Calculated properties

PBE0-D3(BJ)//ωB97X-D3(BJ) gives the gas-phase dissociation AsH2(tBu) → AsH2 + tBu (remark: not checked against measurements) a bond cleavage energy at 0 K of 2.28 eV.
PBE0-D3(BJ)//ωB97X-D3(BJ) gives the gas-phase dissociation IrCp(PF3) → IrCp + PF3 (remark: not checked against measurements; a ground state's spin is unsure) a bond cleavage energy at 0 K of 2.95 eV.
ωB97M-V//ωB97X-D3(BJ) gives the removal of NH₂ from gaseous InH₂(NH₂) to leave InH₂ (remark: not checked against measurements) a bond cleavage energy at 0 K of 3.30 eV.
ωB97M-V//ωB97X-D3(BJ) predicts that the gas-phase dissociation ZrCp(NMe2)2 → Zr(NMe2)2 + Cp (remark: not checked against measurements; a ground state's spin is unsure; spin-contaminated) has a bond cleavage energy at 0 K of 4.50 eV.
B2GP-PLYP-D3(BJ)//ωB97X-D3(BJ) gives the gas-phase dissociation NHMe → CH3 + NH (parent molecule: methylaminyl radical) (remark: not checked against measurements) a bond cleavage energy at 0 K of 3.23 eV.
PBE0-D3(BJ)//ωB97X-D3(BJ) predicts that the gas-phase dissociation GeCl3(NHMe) → GeCl2(NHMe) + Cl (remark: not checked against measurements) has a bond cleavage energy at 0 K of 3.75 eV.
r2SCAN-D4//ωB97X-D3(BJ) predicts that the gas-phase dissociation TaCl4(OiPr) → TaCl3(OiPr) + Cl (remark: not checked against measurements) has a bond cleavage energy at 0 K of 4.03 eV.
ωB97M-V//ωB97X-D3(BJ) predicts that the gas-phase dissociation Mo(CO)(CNMe) → Mo(CO) + CNMe (CNMe: methyl isocyanide) (remark: not checked against measurements; a ground state's spin is unsure) has a bond cleavage energy at 0 K of 1.56 eV.
PBE0-D3(BJ)//ωB97X-D3(BJ) gives the gas-phase dissociation SnBr2 → SnBr + Br (remark: not checked against measurements) a bond cleavage energy at 0 K of 3.36 eV.
PBE0-D3(BJ)//ωB97X-D3(BJ) gives the unimolecular decomposition of SnOI₂(g) to SnOI(g) and I(g) (remark: not checked against measurements) a bond cleavage energy at 0 K of 1.79 eV.
CCSD(T)//ωB97X-D3(BJ) predicts that the unimolecular decomposition of MnO(OH)(g) to Mn(OH)(g) and O(g) (remark: not checked against measurements) has a bond cleavage energy at 0 K of 4.09 eV.
CCSD(T)//ωB97X-D3(BJ) predicts that the unimolecular decomposition of GaCl₂(NH₃)(g) to GaCl(NH₃)(g) and Cl(g) (remark: not checked against measurements) has a bond cleavage energy at 0 K of 2.53 eV.
PBE0-D3(BJ)//ωB97X-D3(BJ) gives the gas-phase dissociation GaH3(PMe3) → GaH3 + PMe3 (remark: not checked against measurements) a bond cleavage energy at 0 K of 1.11 eV.
CCSD(T)//ωB97X-D3(BJ) gives the gas-phase dissociation Sb(CF3)Cl2 → SbCl2 + CF3 (remark: not checked against measurements) a bond cleavage energy at 0 K of 2.29 eV.
CCSD(T)//ωB97X-D3(BJ) gives the gas-phase dissociation Zr(OMe)3 → Zr(OMe)2 + OCH3 (remark: not checked against measurements; a ground state's spin is unsure) a bond cleavage energy at 0 K of 5.23 eV.
CCSD(T)//ωB97X-D3(BJ) predicts that the unimolecular decomposition of C₂F₅I(g) to CF₃CFI(g) and F(g) (parent molecule: pentafluoroiodoethane) (remark: not checked against measurements) has a bond cleavage energy at 0 K of 4.86 eV.